Simulation summary

monoclinic LaAs5 (1 0 -1) (P2_1/m, #11); DFT-r2SCAN; surface energy 0.38 J/m2
orthorhombic Sr2NiGe3 (0 1 2) (Fmmm, #69), spin-unpolarized; DFT-PBEsol; surface energy 0.87 J/m2
tetragonal PdAu3 (1 1 0) (I4/mmm, #139); DFT-r2SCAN; surface energy 1.25 J/m2
triclinic ordered Sb2Se2.25S0.75 (0 1 -2) (P-1, #2); r²SCAN+rVV10; surface energy 0.28 J/m2
orthorhombic V20Si4C7As (0 1 1) (Cmm2, #35); DFT-r2SCAN; surface energy 2.47 J/m2
MgAg2Cd (Fm-3m), (331) surface; DFT-r2SCAN (remark: perhaps lowered by a distortion); surface energy 0.97 J/m2
monoclinic La2Ni (2 0 -3) (C2/m, #12); DFT-r2SCAN (remark: perhaps lowered by a distortion); surface energy 0.70 J/m2
hexagonal Zr6PtSb2 (21-30) (P-62m, #189); DFT-r2SCAN; surface energy 1.71 J/m2
ZrMoO4 (P2/c), (010) surface; r²SCAN+U+rVV10; surface energy 1.56 J/m2
C3AsN3F8 (C2/c), (201) surface; r²SCAN+rVV10; surface energy 0.14 J/m2
tetragonal Pd15PtBi4 (1 1 3) (P4/mmm, #123); DFT-r2SCAN; surface energy 1.16 J/m2
cubic YB6 (1 1 1) (Pm-3m, #221); DFT-r2SCAN; surface energy 1.42 J/m2